First-principles data

formula, symmetry, system, method, remark, result
cubic double perovskite strontium aluminum tantalate, -, "Y_Sr, 12.5% Y", HSE06, -, theoretical maximum bandgap in the neighbourhood of the Fermi energy 5.293 eV; theoretical energy separation between the highest filled and lowest empty states 0.000 eV
Fe3Co2Ni2, No. 160, "Pd_Ni (site 2 of 2), 12.5% Pd", r2SCAN, -, mean density of states in a window of roughly ±0.4 eV centred on EF 0.906 states/eV per atom; spin polarization near the Fermi level -70.12 %; net spin magnetic moment per cell 53.82 Bohr magnetons; largest local spin magnetic moment μ_spin 2.909 Bohr magnetons
RbScS2, -, "film with its surfaces parallel to the (11-20) planes, about 10 Å thick, with Cs for the outermost Rb", PBEsol, -, IP 4.01 eV
ordered W0.5Mo0.5Ge2, -, "film with its surfaces parallel to the (110) planes, about 9 Å thick, with Ta for the outermost Mo", r2SCAN, -, mean density of states in a window of roughly ±0.2 eV centred on EF 0.605 states/eV per atom
WRh5, Amm2, "(010) surface, 5.4 Å film", PET-MAD-S 1.6 (machine-learned potential), -, γ_surf 2.92 J/m²
Co3Ga4, No. 166, -, PET-OMat-S (machine-learned potential), -, volume 13.2 Å3/atom
Fe2Co, P-3m1, "Ni substituting for Co, 1 in 9", r2SCAN, -, mean density of states in a window of roughly ±0.4 eV centred on EF 0.525 states/eV per atom; spin polarization near the Fermi level -50.42 %; net spin magnetic moment per cell 65.8 Bohr magnetons; largest local spin magnetic moment μ_spin 2.893 Bohr magnetons
In3GaAl3As7, No. 44, "neutral Vac_Al (site 2 of 3), 28-atom cell, from the pure elements", LDA, doubtful: it includes the strain energy of another functional's geometry, defect formation energy 4.00 eV
ordered HfS0.6SeTe0.4, No. 156, -, HSE06+D3(BJ), -, mean density of states in a window of roughly ±0.4 eV centred on EF 0.147 states/eV per atom
HfZrTaTeSe5, No. 8, -, rVV10, -, volume 25.9 Å3/atom
Fe2AlGe, No. 221, "neutral He_i, 32-atom cell", r2SCAN, -, largest displacement of a host atom 0.201 Å
ordered In0.5Al0.5P0.5Sb0.5, No. 160, "neutral Vac_P (next to 3 Al and 1 In), 32-atom cell, from the pure elements", SOGGA, doubtful: it includes the strain energy of another functional's geometry, defect formation energy 1.68 eV
CoPdAu2In, No. 156, "neutral In_Au (11-fold site), 30-atom cell, from the pure elements", PBEsol, doubtful, defect formation energy -0.03 eV
ordered PbIn0.5Ga1.5O4, No. 166, -, MACE-MPA-0+D3(BJ) (machine-learned potential), -, modulus of rigidity (Hill average) 16.90 GPa; VRH-averaged elastic modulus E 48.20 GPa; maximum zone-centre phonon frequency ω_max of the modelled cell 610.4 1/cm; mixing energy relative to PbIn2O4 and PbGa2O4 in the Fd-3m structure -15.43 meV/atom; Poisson's ratio (Voigt–Reuss–Hill average) 0.426; polycrystalline longitudinal sound velocity 4.140 km s⁻¹
Rh6Al2B, No. 225, "(111) surface, 18.0 Å film", HSE06, -, theoretical Eg 0.00 eV
TiSnPt2S8, P2/m, "Rh substituting for Pt (site 1 of 2), 1 in 4", LAK, doubtful: it includes the strain energy of another functional's geometry, energy of substitution 0.48 eV